First-principles data

Within DD-PBE0 + transition-state theory with r²SCAN prefactors, an O vacancy in amorphous InGaZnO4 of low density (5.24 g/cm³) (168-atom sample no. 4) (remark: a learned potential made the glass; not checked against measurements) is found to have a base-10 logarithm of the defect diffusivity in cm²/s at 100 °C in the +2 charge state of -26.7, a base-10 logarithm of the defect diffusivity in cm²/s at 200 °C in the +2 charge state of -21.6, a base-10 logarithm of the defect diffusivity in cm²/s at 300 °C in the +2 charge state of -18.3 and a base-10 logarithm of the defect diffusivity in cm²/s at 400 °C in the +2 charge state of -15.9.